DFT results

At the LAK on r²SCAN geometries level, an O atom (neighbours Zn at 1.94 Å (which has 4 O), Zn at 2.05 Å (4 O), In at 2.07 Å (5 O), Zn at 2.13 Å (4 O); 1.94 Å from the defect) at an O vacancy (charge +2; the missing O was bonded to 1 In, 1 Ga and 1 Zn; nearest metals Zn at 1.9 Å, In at 2.2 Å, Zn at 2.5 Å, Ga at 3.1 Å and Zn at 3.4 Å) in amorphous InGaZnO4 (cooled at 270 K/ps) (remark: such values missed their lab check; a learned potential made the glass; includes a lasting rearrangement of the glass; the sign means little, as η is near 1) shows a nuclear quadrupole coupling constant C_Q of ¹⁷O of 2.88 MHz and a η (EFG) of 0.97.
At the HSE06 hybrid DFT level, the Bi_{Si}–Au_{Si} center in Si (charge +1, spin 3/2, about C3v symmetry, nucleus: Si with 4 Si at 2.35 to 2.36 Å, 5.92 Å from the atom with the most spin, mean of 6 alike) (remark: the ground state is unsure) shows a local spin population from Voronoi analysis of 0.032 electrons, a s contribution to the site's PAW-sphere spin magnetisation of 0.002 electrons, a PAW-sphere p spin population of the atom of 0.013 electrons and a d contribution to the site's PAW-sphere spin magnetisation of 0.001 electrons.
According to RPBE on r²SCAN geometries, La_{V} in V₂AlC (space group P6₃/mmc, hexagonal) (remark: not checked against measurements) has a La impurity formation energy, referenced to bulk La and bulk V of 4.73 eV.
According to HSE06 on r²SCAN geometries, an O atom (bonded to 3 In and 1 Ga; 3.32 Å from the defect) at an O vacancy with one H 2.1 Å away (charge -1; as H on metal; the missing O was bonded to 1 In and 2 Ga; the metals nearest to the vacant site are Ga at 1.4 Å, In at 1.7 Å, Ga at 2.5 Å, Ga at 3.4 Å and Ga at 3.4 Å) in amorphous In-Ga oxide (In:Ga = 1:1) (remark: such values missed their lab check; a learned potential made the glass; the structure isn't a minimum in HSE06; metals trap two of the electrons, and in HSE06 such forms are almost never as stable as charge +1) has a nuclear quadrupole coupling constant C_Q of ¹⁷O of -3.92 MHz.
According to r2SCAN meta-GGA, the 9 O atoms (those within 4 Å of the defect) at an O vacancy holding one H (charge +1; as H on metal; the missing O was bonded to 1 Ga and 2 Zn; nearest metals Zn at 1.7 Å, Zn at 1.8 Å, Ga at 2.9 Å, Zn at 3.0 Å and Zn at 3.5 Å) in a-GaZnO (Ga:Zn = 1:5) (remark: not checked against measurements; a learned potential made the glass; without the cell's charged background, about 0.2 eV higher per unit of positive charge) has a mean initial-state chemical shift in O 1s binding energy with respect to the same sites in the defect-free host of 0.05 eV.
At the harmonic transition-state theory on optB88-vdW//rev-vdW-DF2 level, the elementary step Al(CH₂CHCH₂)I₂* + * → Al(CH₂CHCH₂)I* + I* on Ni₂Al₃(101̄1) with Al termination (remark: the same calculation in rev-vdW-DF2 missed its lab check on barriers) shows a log10 k_fwd (s⁻¹) at 200 °C of 8.8, a log10 k_fwd (s⁻¹) at 300 °C of 9.7, a log10 k_fwd (s⁻¹) at 400 °C of 10.3, a 300 °C reverse rate constant per site at unit coverages, log10(k/s⁻¹) of 6.6 and a log10 of the reaction probability per gas-surface collision at 300 °C of 0.0.
According to LC-ωPBE-D3(BJ)/SMD//B3LYP-D4, the aqueous oxidation of the Si-Si bond of SiH2(SiH3)-SiH3 (a cluster model of silicon) by H2O2 (no further explicit waters, etchant at 1 mol/L, one-step oxidation) (remark: this method missed its lab check) has a ΔG‡(25 °C, largest rise from reactants or any earlier minimum) of 172.1 kJ mol⁻¹ and a log10 of the Eyring rate constant per bond (s⁻¹) at 25 °C and 1 M etchant of -17.4.
According to r²SCAN+rVV10, a free-standing (201) film of 8 cation layers cut from antipolar orthorhombic (Pbca) HfO2 (indexed on a 10.0 × 5.2 × 5.0 Å cell, with 3 H2O taken up on each face per 74 Å² cell) (remark: not checked against measurements; sensitive to the arrangement of H) has a d_1,2 (cation layers numbered from the higher-E_vac surface) of 1.661 Å, a d_2,3 (cation layers numbered from the higher-E_vac surface) of 1.834 Å, a d_3,4 (cation layers numbered from the higher-E_vac surface) of 1.754 Å, a d_4,5 (cation layers numbered from the higher-E_vac surface) of 1.787 Å, a d_5,6 (cation layers numbered from the higher-E_vac surface) of 1.755 Å and a d_6,7 (cation layers numbered from the higher-E_vac surface) of 1.830 Å.